rev-vdW-DF2//r2SCAN+rVV10 run on methylated amorphous SiO₂ with 2.8 × 10¹⁴ Si-CH₃/cm² and 1.4 × 10¹⁴ OH/cm² (SiOCH model), reaction Ru(tmm)(CO)3 → Ru(tmm)(CO)2* + CO (Ru(tmm)(CO)3 = tricarbonyl(trimethylenemethane)ruthenium) at a full inhibitor layer of butyltrihydroxysilane (bound by Si(nBu)(OH)3 → SiC4H11O3* + H*; 2.8 per nm²), simulation cell cross-section 1.45 nm² (remark: not checked against measurements; a surface atom is drawn up, over an unknown barrier; an unconfirmed saddle; one patch of a glass that a learned potential made; the slab may have a lower form) finished: apparent activation energy relative to the separated reactants = 1.67 eV, activation barrier relative to the adsorbed state = 2.22 eV, change in transition-state energy due to the inhibitor (inhibited − uninhibited, most favorable site on each) = 0.47 eV
r2SCAN run on wurtzite-type AlN with gadolinium substituted on 16.7% of the cation sites, σ = 0, monodomain, single SQS configuration, Al₄₀Gd₈N₄₈ (remark: not checked against measurements) finished: e33 = 1.53 C/m², e31 = -0.66 C/m², e15 = -0.39 C/m², effective e31 of a clamped film = -1.24 C/m²
harmonic transition-state theory on RPBE//rev-vdW-DF2 run on the reaction MoO(OH)Cl2* + H* → MoOCl2* + H2O* on Mo(110) (remark: the saddle is only one stage's, and another may be higher; DFT didn't follow the whole path; further bonds break past the saddle) finished: log10 of the forward reaction rate per site in s⁻¹ at unit coverages and 200 °C = -0.1, log10 of the forward reaction rate per site in s⁻¹ at unit coverages and 300 °C = 2.3, log10 of the forward reaction rate per site in s⁻¹ at unit coverages and 400 °C = 4.0, log10 of the reverse rate constant in s⁻¹ at 300 °C, per site at unit coverages = 7.8
harmonic transition-state theory on RPBE//rev-vdW-DF2 run on reaction Al(CH3CH(CH2)CH3)2(Cp)* → Al(CH3CH(CH2)CH3)(Cp)* + CH3CH(CH2)CH3* on Al-terminated θ-CuAl2(001) (remark: the reactant is unbound in this method, so this means little) finished: log10(k_1/s⁻¹), forward step, T = 200 °C = 10.4, log10(k_1/s⁻¹), forward step, T = 300 °C = 10.9, log10(k_1/s⁻¹), forward step, T = 400 °C = 11.3
r2SCAN on r2SCAN+rVV10 geometries run on H-capped Si(111) with H bonded 1:1 to the top-layer Si atoms, Hf atom (in Cl3Hf; bonded to 3 Cl, and to Si of the surface) of the adsorbed product of the step Si-H* + HfCl4 → Si-HfCl3* + HCl, coverage 0.87 × 10¹⁴ cm⁻² (remark: the product may have lower forms) finished: Bader effective charge of hafnium in the ground state = 2.10 e
LDA run on wurtzite-type AlN with lutetium substituted on 8.33% of the cation sites, (0001) film, biaxial strain ε = +3%, one quasi-random cation arrangement in an Al₄₄Lu₄N₄₈ cell (remark: the same calculation in r2SCAN+rVV10 missed its lab check) finished: square of the thickness-mode electromechanical coupling factor k_t = 22.4 %
HISS run on corundum (Al₂O₃), phosphorus atom occupying an oxygen lattice site, overall spin moment 0 μB when the defect charge is +3, 1 μB when it is +2, metastable arrangement when it is +3 (remark: it has rearranged away from the named sites; one charge is never the lowest (negative U); such barriers missed their lab check, and real ones can be far lower) finished: classical barrier for electron capture at charge state +3 (configuration-coordinate diagram) = 1.96 eV, Marcus electron-capture barrier, q = +3 = 0.70 eV, classical hole capture barrier at charge +2 from the configuration coordinate diagram = 0.29 eV, E_b (Marcus), hole capture, q = +2 = 0.11 eV
PBEsol at r2SCAN's lattice run on wurtzite ZnO in P63mc, P on Zn's site, charge +3, C3v symmetry, local vibrational mode: the 2nd highest of 3 found about its light atoms, mainly a stretch of O-P (remark: its lab check passed, but had no case like this; further local modes may be missing) finished: harmonic wavenumber = 899 cm-1
r2SCAN+rVV10 run on O/ML-MoS₂ at 8.6 O per nm², reaction 1/2 O2(g) → O(surface), 1.40 nm^2 surface supercell (remark: not checked against measurements; a rebuilt layer, which a real surface needn't reach) finished: mean ΔE_rxn from zero up to this coverage = -1.20 eV, mean ΔE_rxn from 5.7 nm⁻² up to this coverage = -1.53 eV
transition-state theory on r2SCAN+rVV10 (no better than guessing on published processes) run on clean TiN(100) versus amorphous Al₂O₃ with a surface OH density of 7.2 per nm², initial uptake of MoOCl4 after the inhibitor pyridine (100 Pa; a layer with a one-molecule gap in each cell wherever it stays), gas-phase precursor at a pressure of 10 Pa (remark: this method missed its lab check on sticking probabilities; first steps on ideal surfaces, not a film's selectivity; one patch of a glass that a learned potential made; the slab has a lower form; this approach missed its lab check on selectivity; uptake on TiN(100) may be too high) finished: orders of magnitude in uptake-rate ratio, TiN(100) over Al₂O₃, at 250 °C = 0.0, orders of magnitude in uptake-rate ratio, TiN(100) over Al₂O₃, at 400 °C = 0.0
ωB97M-V//ωB97X-D3(BJ) run on dissociation of SnClI₂ into SnI₂ and Cl in the gas phase (remark: not checked against measurements) finished: dissociation energy at 0 K = 2.14 eV
HSE06 run on In/Nb co-substituted Pca2₁ ZrO₂ (In on 12.5% of cation sites, Nb on 12.5% of cation sites), fully relaxed, one Zr₂₄In₄Nb₄O₆₄ special quasirandom structure (SQS), single-domain, x_1 along the long axis and x_3 along P, with P referenced to fluorite (remark: not checked against measurements) finished: elastic stiffness coefficient c11 (Voigt notation) = 221 GPa, elastic stiffness coefficient c22 (Voigt notation) = 364 GPa, elastic stiffness coefficient c33 (Voigt notation) = 361 GPa, elastic stiffness coefficient c23 (Voigt notation) = 115 GPa, elastic stiffness coefficient c13 (Voigt notation) = 49 GPa, elastic stiffness coefficient c12 (Voigt notation) = 82 GPa
HSE06 run on an O vacancy with added N near the interface of amorphous Al2O3 on bixbyite In2O3(001), 1.9 Å into the amorphous Al2O3 from interface 1 (remark: one site in one model; includes a wider rearrangement of the stack; a lower structure may be missing; not checked against measurements) finished: binding energy of N relative to a free N atom (positive if bound), charge state +2 before and after binding = 0.94 eV, binding energy E_B of N (free-atom reference, ε_F = E_VBM of cubic bixbyite In₂O₃, positive for exothermic binding) = 1.98 eV, E_b vs. free N atom (E_F = E_v + E_g/2 in bixbyite In₂O₃, > 0 if bound) = 0.94 eV, N binding energy E_b (free-atom reference, positive if bound, E_F at the bixbyite In₂O₃ CBM) = 2.18 eV
transition-state theory on r2SCAN+rVV10 (no better than guessing on published processes) run on bare Ru(0001) versus methylated amorphous SiO₂ (a model of SiOCH), with 2.8 Si-CH₃ and 1.4 OH per nm², initial uptake of (2,4-dimethylpentadienyl)(ethylcyclopentadienyl)ruthenium with no inhibitor, gas-phase precursor at a pressure of 10 Pa (remark: this method missed its lab check on sticking probabilities; first steps on ideal surfaces, not a film's selectivity; one patch of a glass that a learned potential made; the slab may have a lower form; this approach missed its lab check on selectivity; uptake on Ru(0001) may be too high; uptake on SiOCH may be too low) finished: log10 of the Ru(0001)/SiOCH uptake rate ratio at 250 °C = 11.0, log10 of the Ru(0001)/SiOCH uptake rate ratio at 350 °C = 9.5
r2SCAN+rVV10 run on t-Hf₀.₅Zr₀.₅O₂:Sr (P42/nmc) with 3.12% Sr on the cation sublattice and 1.56% charge-compensating V_O on the O sublattice, Zr₁₆Hf₁₅SrO₆₃ SQS supercell, one configuration, matched to the polar phase's (001) plane at 0% biaxial strain, own lowest-energy orientation (remark: the tetragonal cell is distorted, and is tetragonal only on average) finished: mass density = 8.027 g/cm^3, effective polar-mode frequency = 239 cm-1
r2SCAN run on Σ7 (21-30) twin boundary in WC-type MoP (remark: not checked against measurements) finished: Griffith work of fracture to the crystal's plain, relaxed surfaces = 3.85 J m-2, work of cohesion of the perfect crystal across the grain-boundary planes = 5.02 J m-2